DFT results

Within DFT (r2SCAN), monoclinic MgGa₂Ge₂O₈ [P2₁/c, monoclinic] is found to have a volume of 13 A^3/atom.
orthorhombic Rb₂SnO₂ [P2₁2₁2₁, orthorhombic] was studied in hybrid DFT (HSE06), where its calculated electronic band gap equals 3.1 eV.
Within r²SCAN+rVV10, CuCdSb [F-43m] is found to have a solar-weighted absorptance of a planar surface of 44 %, a quasi-static Q_LSPR (−ε1/ε2) at 633 nm of 0.00, a reflectance at 633 nm of 54 %, a visible light transmittance of a film 10 nm thick of 9 %, an absolute reflectance anisotropy between polarizations at 633 nm of 0 points and an average interband ε2 from 800 to 2500 nm of 6.8.
Within DFT (r2SCAN), orthorhombic KThP₃O₁₀ [P2₁2₁2₁, orthorhombic] is found to have a calculated electronic band gap of 5.8 eV.
Within DFT (r2SCAN), tetragonal La₄Pt₂Au [I-42d, tetragonal] is found to have a D_calc of 9.66 g/cm^3, an E_compound − E_competing phases of 33 meV per atom, a cohesive energy of 5.34 eV atom⁻¹ and an electronic density of states at the Fermi level N(EF) of 1.19 per eV per atom.
rhombohedral Ge₃(PO₄)Cl₃ [R3, rhombohedral] was studied in r²SCAN+rVV10, where its volume equals 21 A^3/atom.
rhombohedral Li₂Ti₃S₆ [R-3, rhombohedral] was studied in r²SCAN+rVV10, where its width of the transparency window above the lowest plasmon equals 0.00 eV, its spectral width of the hyperbolic region equals 0.43 eV, its CIELAB chroma C*ab equals 20, its L* equals 63, its a* value equals 0.00 and its b* equals 20.
tetragonal Tc₂Ir₃PtBe₃ [I4mm, tetragonal] was studied in a learned potential, on a structure that the potential relaxed and DFT didn't, where its V_MLIP (MLIP-relaxed geometry, not DFT-relaxed) equals 11.92 A^3/atom, its energy of formation ΔEf from a machine-learned interatomic potential at the geometry optimized with that potential rather than DFT equals -0.486 eV atom⁻¹ and its MLIP energy above competing phases (MLIP-relaxed structure, no DFT relaxation) equals 44 meV per atom.